Computed values

With HISS, we obtain for a regular As-As bond with an added F atom near the Al2O3/As-terminated GaAs(001) interface (1.0 Å into the GaAs from interface 1, the upper As-terminated (001) face of GaAs against Al2O3) (remark: one site in one model; one charge is only metastable; the passivant doesn't stay bonded at the defect; the defect moves or rebonds away from this site; includes a wider rearrangement of the stack; the same calculation in HSE06 missed its lab check) an E(0/-1) − EV, with EV of GaAs of -0.12 eV.

With HISS, we obtain for an interface-adjacent H interstitial at the coherent In0.5Ga0.5P/GaAs(001) heterointerface (5.3 Å into the In0.5Ga0.5P from interface 1, bonded to 1 P at charge +1, bonded to 1 Ga at charge -1) (remark: one site in one model; its depth differs with its charge; the same calculation in HSE06 missed its lab check) an E(+1/-1) − EV, with EV of GaAs of 1.09 eV.